First-principles data

Compound  Space group  Case  Theory  Result
Al0.25Sc0.75F3  R-3c  random alloy  DFT-HSE06  calculated energy gap 8.90 eV
rock-salt CaO  Fm-3m  interstitial O, in the growth that favours it most  r²SCAN with HSE06 band edges  defect formation energy with EF halfway between the VBM and CBM 2.53 eV